First-principles data

We ran r²SCAN on Pt$_5$Pr(11$\bar{2}$2) (space group P6/mmm, #191) and found that its work function is 4.62 eV.